Calculations on diffusion of the O vacancy along the Σ3 (112)[1-10] symmetric tilt grain boundary in rock-salt MgO (charge 0) with hybrid DFT (HSE06) (remark: the same calculation in r2SCAN missed its lab check; not relaxed in its magnetic state) yield an E_segr vs the same defect in bulk MgO (<0 = bound) of -0.77 eV. Calculations on an unsupported nanowire of diameter 1.07 nm with its axis along [001], made of IrSi (#62) (40 atoms per unit cell, composition Ir20Si20) with PBEsol + non-self-consistent spin-orbit coupling on rescaled r2SCAN geometries yield a DOS at E_F of 0.396 states/(eV atom). Calculations on aqueous SiH-CH2 at a corner of the cage Si4(CH2)6, whose other corners bear H (before any attack on the bond shown by the dash) with ωB97M-V/SMD//B3LYP-D4 yield a Wiberg index of the scissile Si–C bond to the leaving group of 0.84, an IAO charge on the central Si atom of 1.21 e, a leaving-carbon IAO charge of -1.08 e, an energy of the highest occupied molecular orbital of -9.681 eV and an ε_LUMO (orbital may be diffuse) of 0.779 eV. Calculations on OH⁻-induced Si–C bond scission in Si(OH)3–CH3 (low-k OSG cluster model) in aqueous solution (explicit solvation by 2 further H2O, 1 mol dm⁻³ etchant, by an associative mechanism) with r2SCAN-D4/SMD//B3LYP-D4 (remark: this method missed its lab check; the change with temperature is unreliable; B3LYP-D4 and ωB97M-V disagree, so the saddle may be misplaced) yield a log10 of the per-bond transition state theory rate in s⁻¹ at 80 °C in 1 M etchant of -5.9. With r2SCAN with semicore states, we obtain for an O atom (bonded to 1 In and 3 Zn at 2.00 to 2.20 Å) in a-InZnO (In:Zn = 1:1) (undefected host, quenched structure no. 5) (remark: such values missed their lab check; a learned potential made the glass) a nuclear quadrupole coupling constant C_Q of ¹⁷O of -3.11 MHz. Calculations on P at the O position in rutile O2Sn (μ_tot(q = +7) = 0 μB, μ_tot(q = +6) = 1 μB, q = +6 in a metastable atomic configuration) with HISS (remark: it has rearranged away from the named sites; one charge is never the lowest (negative U); an unsure charge correction; this method missed its lab check) yield a transition level (7+/6+) above E_v of 2.23 eV and a transition level (7+/6+) below E_c of 1.82 eV. With PBEsol on r2SCAN geometries, we obtain for Be migration by the interstitial mechanism in TiN (Fm-3m) (remark: not checked against measurements) a migration barrier in all three dimensions of 2.04 eV and a formation energy of the highest transition state for Be migration, referenced to bulk Be of 5.80 eV. Calculations on Cd at the Si position in beta-N4Si3 (charge 0, spin 1, about Cs symmetry, nucleus: Cd with 4 N at 2.03 to 2.13 Å, part of the defect, 2.1 Å from the atom with the most spin) with DD-PBE0 on HSE06 geometries yield an atomic spin population (Voronoi partitioning) of 0.034 electrons. With RPBE, we obtain for a single Sb adatom at an A step (with a square microfacet) of Pt(111) (remark: the same calculation in r2SCAN+rVV10 missed its lab check on barriers) an upper-terrace diffusion barrier (hopping) of 0.260 eV, a diffusion barrier for hopping along the lower step edge of 0.614 eV, an E_hop for descent over the step (from the upper edge) of 0.556 eV, an additional step-edge barrier for hopping down, taken as descent saddle energy minus terrace saddle energy of 0.157 eV, an activation energy for step descent via the exchange mechanism, starting at the upper edge of 0.478 eV and an Ehrlich-Schwoebel (ES) barrier, exchange mechanism, as descent saddle minus terrace saddle of 0.079 eV. With r2SCAN ΔSCF on r2SCAN+rVV10 geometries, we obtain for a surface Ta atom (bonded to 10 Ta, and to 2 C of the adsorbate; level with the adsorbate-free surface's top heavy atom; one of 2 alike) beside intact adsorbed hexafluoroacetylacetone (enol) on clean Ta(110) (adsorbate coverage of 0.81 per nm²) (remark: its lab check passed, but had no case like this) a Ta 4f7/2 binding energy (referenced to the Fermi level, calibrated to one measured line) of 21.98 eV, a Ta 4f7/2 chemical shift referenced to the substrate's own Ta 4f7/2 line of 0.41 eV, an initial-state component of the Ta 4f7/2 binding energy shift with respect to the substrate line of 0.43 eV and a relaxation contribution to the Ta 4f7/2 chemical shift with respect to the substrate peak of -0.02 eV. With r2SCAN with semicore states, we obtain for the 48 Ga atoms in amorphous In-Ga oxide (In:Ga = 1:2) (defect-free, quenched sample 7) (remark: such values missed their lab check; a learned potential made the glass) a site-averaged absolute value of C_Q for ⁷¹Ga (all Ga sites) of 18.4 MHz, a mean absolute ⁷¹Ga quadrupolar coupling constant C_Q over the 31 sites coordinated by 4 O atoms of 18.9 MHz, a mean absolute ⁷¹Ga quadrupolar coupling constant C_Q over the 14 sites coordinated by 5 O atoms of 17.8 MHz and a mean absolute ⁷¹Ga quadrupolar coupling constant C_Q over the 3 sites coordinated by 6 O atoms of 16.2 MHz. With PBEsol at r2SCAN's lattice, we obtain for the C-Si pair (C_{O}–Si_{Hf}) in HfO4Zr (#7) (polar orthorhombic phase, Hf and Zr in alternate (001) planes, charge +2, at a 4-fold site of O, C1 symmetry, local vibrational mode: the 2nd highest of 3, mainly a stretch of O-Si) (remark: its lab check passed, but had no case like this; may lie within the host's longitudinal optical band) a mode frequency (harmonic) of 797 cm^-1. Calculations on the gas-phase dissociative electron attachment e⁻ + YCl2(OtBu) → YCl2⁻ + OtBu with r2SCAN-D4//ωB97X-D3(BJ) (remark: not checked against measurements) yield an E_th (thermochemical, 0 K) of 3.80 eV. With r2SCAN+rVV10, we obtain for the etch step (*CH2)SiF(CH3)2 + HF(g) + H2O(g) → *CH3 + H2O(g) + SiF2(CH3)2(g) (HF breaking the last Si-C back bond, with H2O as the proton's relay) on α-cristobalite SiO2(101) surface with 4.9 single silanols/nm² (in-plane cell area of 1.63 nm²) (remark: this method missed its lab check on barriers) an intrinsic activation barrier (referenced to the adsorbed reactants) of 1.90 eV, a transition state energy E_TS referenced to the free reactants of 0.55 eV and a reverse barrier from the adsorbed products of 2.77 eV. Calculations on one impact of a neutral 15 eV Ar atom on initially clean buckled-dimer Si(100)-p(2×2) with 13.5 F atoms added per nm² (incident along the surface normal, aim point 0.1 Å from the topmost Si, trajectory 1.30 Å from one F (0.8 Å above the top) and 1.50 Å from another F (0.6 Å above the top), T = 0 K) with r2SCAN molecular dynamics (remark: not checked against measurements; one trajectory, not a mean) yield a θ_out of reflected Ar w.r.t. the surface normal of 21 ° and a θ_scat of reflected Ar (measured from the incident direction) of 159 °. With DFT (r2SCAN), we obtain for the vacancy-H pair (V_{Al}–H_{i}) in rhombohedral AlLaO3 (charge -2, atom: Al with 6 O at 1.81 to 1.93 Å, 3.8 Å from the defect) a ground-state partial charge on aluminum from Bader analysis of 2.51 e and a Δq_Bader(Al) relative to the pristine bulk of -0.01 e. With r2SCAN+rVV10, we obtain for zinc-blende-type Al0.75Sc0.25N alloyed with Mg and Zr at cation fractions of 2.08% and 2.08%, respectively (stress-free, Al34Sc12ZrMgN48 SQS supercell, one configuration) a volume per cation of 22.93 Å^3. With DFT (r2SCAN), we obtain for the F-Si pair (F_{O}–Si_{La}) in hexagonal La2O3 (net charge +2, on the oxygen lattice site with 6 O–La bonds of 2.73 Å) (remark: such values missed their lab check) an initial-state O 1s core-level shift (CLS) in binding energy vs. pristine bulk, mean over 2 atoms 1.7 Å from the defect centre of 0.71 eV, an O 1s binding energy shift relative to defect-free bulk in the initial-state approximation (single atom 3.0 Å from the defect centre) of 0.69 eV, an O 1s binding energy shift relative to defect-free bulk in the initial-state approximation (single atom 3.2 Å from the defect centre) of 0.88 eV, an O 1s binding energy shift relative to defect-free bulk in the initial-state approximation (single atom 3.4 Å from the defect centre) of 0.22 eV, an O 1s binding energy shift relative to defect-free bulk in the initial-state approximation (single atom 3.5 Å from the defect centre) of 0.19 eV and an initial-state O 1s core-level shift (CLS) in binding energy vs. pristine bulk, mean over 2 atoms 4.4 Å from the defect centre of 0.13 eV. With DFT (r2SCAN), we obtain for CdTe (#216) ((110) equi-biaxial tensile straining with free Poisson relaxation perpendicular to the plane) a small-strain biaxial modulus of 66 GPa. With hybrid DFT (HSE06), we obtain for HfO2 in the tetragonal P42/nmc phase with 9.38% yttrium and 9.38% vanadium substitution on the cation sublattice (stress-free, Hf26Y3V3O64 SQS supercell, one configuration) (remark: not checked against measurements; the tetragonal cell is distorted, and is tetragonal only on average) a calculated bandgap (counting any defect levels) of 3.87 eV. Calculations on Al(N(CH3)2)2F* → Al(N(CH3)2)2* + F* on the Al-terminated Ni2Al3(10-11) surface with r2SCAN+rVV10//rev-vdW-DF2 (remark: the same calculation in rev-vdW-DF2 missed its lab check) yield a barrier height from the adsorbed reactant to the transition state of 1.26 eV and a transition-state energy referenced to the vapour-phase reactant of -2.31 eV. With B3LYP-D4/C-PCM, we obtain for the third intermediate in the aqueous cleavage of the Si-N bond of Si(NH2)2-NH in the ring Si(NH2)2NH(SiH2NH)3 (a cluster model of silicon nitride) by F⁻ (3 further explicit waters, etchant at 1 mol/L, associative path; at this point: adduct) a Si(central)–N(leaving) bond length of 2.064 angstrom, a Si–F distance to the incoming group of 1.726 angstrom and an angle subtended at the central atom by the added group and the leaving group of 179 °. With DD-r2SCAN, we obtain for Se at the O position in monoclinic O2Zr (O site with 3 Zr ligands, mean bond length 2.09 Å, net spin moment 1 μB when the charge is +3 and 0 μB when it is +2) (remark: it has rearranged away from the named sites; one charge is never the lowest (negative U)) a configuration-coordinate difference ΔQ between the q = +3 and q = +2 equilibrium geometries of 2.47 amu^½ Å and a largest atom displacement on changing charge state, +3/+2 of 0.26 angstrom. Calculations on the Al-Zr pair (Al_{Y}–Zr_{Y}) in bixbyite O3Y2 (net charge +1, on 6-fold Y (Y–O distance 2.28 Å) and 6-fold Y (Y–O distances 2.25 to 2.33 Å) sites) with DFT (r2SCAN) (remark: such values missed their lab check, which had only other elements) yield an initial-state Y 3d core-level shift (CLS) in binding energy vs. pristine bulk, mean over 2 atoms 2.9 Å from the defect centre of 0.41 eV, an Y 3d binding energy shift relative to defect-free bulk in the initial-state approximation (single atom 3.9 Å from the defect centre) of 0.61 eV, an Y 3d binding energy shift relative to defect-free bulk in the initial-state approximation (single atom 4.2 Å from the defect centre) of 0.43 eV and an Y 3d binding energy shift relative to defect-free bulk in the initial-state approximation (single atom 4.6 Å from the defect centre) of 0.35 eV.